{"formula": "ordered Zn0.75Hg0.25Te", "sg": "P6_3mc, hexagonal", "xc": "DFT-LDA", "calculated bandgap [eV]": 0.74}
{"formula": "In3GaSb4", "sg": "Cm", "xc": "GGA-PBE", "remark": "without LO-TO splitting", "highest Γ-point phonon frequency [cm-1]": 185}
{"formula": "ZrLi", "sg": "Pm-3m, cubic", "xc": "GGA-PBEsol", "D_calc [g/cm3]": 4.450, "average nearest-neighbor distance ⟨d_NN⟩ [Å]": 2.876, "unit-cell parameter a [Å]": 3.321, "average distance from the Li site to its 8 nearest neighbors [Å]": 2.876}
{"formula": "ordered Ge0.9Sn0.1", "sg": "R3m, rhombohedral", "xc": "r²SCAN", "remark": "doubtful: it includes the strain energy of another functional's geometry", "formation energy per atom [eV atom⁻¹]": 0.03}
{"formula": "Nb2InC MAX phase", "xc": "r²SCAN", "calculated bandgap [eV]": 0.00, "experiment": "band gap 0 eV (a metal, no gap)"}
{"formula": "TbAs", "sg": "Fm-3m", "case": "-1.5% biaxial strain in the (001) plane", "xc": "SCAN", "remark": "doubtful: it includes the strain energy of another functional's geometry", "E_strain [meV/atom]": 17.98}
{"formula": "cubic antiperovskite Ca3NP", "xc": "GGA-PBEsol", "remark": "without LO-TO splitting", "highest Γ-point phonon frequency [cm-1]": 386}
{"formula": "ordered Ge1.5Si1.5N4", "sg": "Cc, monoclinic", "case": "+1% isotropic strain within the (100) plane", "xc": "PET-OMAD-S (machine-learned potential)", "E_strain [meV/atom]": 2.599, "mean in-plane stress σ_∥ (positive = tensile) [GPa]": 3.635}
{"formula": "InRuF4", "sg": "P-43m", "xc": "r²SCAN", "DOS within ~0.2 eV of E_F [states/eV per atom]": 0.971, "spin polarization around the Fermi energy [%]": -85.71, "maximum site-projected spin moment [Bohr magnetons]": 3.288}
{"formula": "TiMoSe2S2", "sg": "P-6m2, hexagonal", "case": "-3% isotropic strain within the (0001) plane", "xc": "DFT-LDA", "calculated bandgap [eV]": 0.00}
{"formula": "WMoTe4", "sg": "P-6m2", "case": "+1.6% biaxial strain in the (0001) plane, other dimensions held", "xc": "GLLB-SC", "calculated smallest direct gap [eV]": 1.045}
{"formula": "TiSn3S8", "sg": "R-3m", "case": "+1% uniaxial strain along [11-20]", "xc": "GGA-PBEsol", "unit-cell parameter a [Å]": 7.316, "unit-cell edge length c [Å]": 17.19, "D_calc [g/cm3]": 4.103, "average nearest-neighbor distance ⟨d_NN⟩ [Å]": 2.496, "shortest Ti–neighbor distance in the first coordination shell [Å]": 2.444, "longest center-to-vertex distance in the Ti coordination polyhedron [Å]": 2.451}
{"formula": "Mg3CdZn4O8", "sg": "Pm, monoclinic", "case": "+2.4% isotropic strain within the (001) plane", "xc": "GGA-PBE", "volume per atom [Å³/atom]": 13.1}
{"formula": "HfTaCo6Al4", "sg": "Pmm2", "xc": "rev-vdW-DF2", "DOS within ~0.4 eV of E_F [states/eV per atom]": 0.581, "spin polarization around the Fermi energy [%]": 14.74, "maximum site-projected spin moment [Bohr magnetons]": 0.532}
{"formula": "Ge2CO6", "sg": "C222, orthorhombic", "xc": "HSE06@PBE", "calculated bandgap [eV]": 5.16}
{"formula": "Zn2InAl3O8", "sg": "Cm, monoclinic", "xc": "GGA-PBEsol", "conduction-band effective mass [m₀]": 0.29}
{"formula": "FePtNi2", "sg": "Pmm2, orthorhombic", "xc": "GGA-PBEsol", "net spin moment [μB per atom]": 1.12}
{"formula": "Pb2ZrTaO6", "sg": "P4/mmm", "xc": "MACE-MPA-0 (machine-learned potential)", "min. optical phonon freq. at Γ (imag. as negative) [cm-1]": -111.2}
{"formula": "FeNiB", "sg": "Ima2, orthorhombic", "case": "at p = 8 GPa", "xc": "GGA-PBE", "net spin moment [μB per atom]": 0.68}
{"formula": "CoNi2Si6", "sg": "P-3m1, trigonal", "xc": "RPBE", "remark": "doubtful: it includes the strain energy of another functional's geometry", "formation energy per atom [eV atom⁻¹]": -0.32}
{"formula": "Na2InBC2", "sg": "P-6m2, hexagonal", "xc": "GGA-PBEsol", "remark": "doubtful", "D_calc [g/cm3]": 3.670, "average nearest-neighbor distance ⟨d_NN⟩ [Å]": 2.225, "unit-cell parameter a [Å]": 3.405, "average distance from the In site to its 3 nearest neighbors [Å]": 1.966}
{"formula": "LiNbBr3", "sg": "P6_3/mmc, hexagonal", "xc": "SevenNet-l3i5 (machine-learned potential)", "remark": "doubtful: it relaxed to a cell whose proportions differ from the given one's by over 8%", "C44 [GPa]": 0.39}
{"formula": "Na2NiO2", "sg": "Immm, orthorhombic", "xc": "GGA-PBE", "remark": "without LO-TO splitting", "highest Γ-point phonon frequency [cm-1]": 573}
{"formula": "Ni", "xc": "EAM (force field)", "Voigt–Reuss–Hill shear modulus [GPa]": 85.49, "E_VRH [GPa]": 221.3, "C11 [GPa]": 244.5, "C12 [GPa]": 147.2, "C44 [GPa]": 124.7, "Voigt-Reuss-Hill Poisson ratio ν_VRH": 0.295, "experiment": "shear modulus 80 GPa, Young's modulus 207 GPa (fcc, average), C11 245 GPa (single crystal, 300 K), C12 147.3 GPa (single crystal, 293 K, adiabatic), C44 124.7 GPa (fcc), Poisson's ratio 0.31 (fcc)"}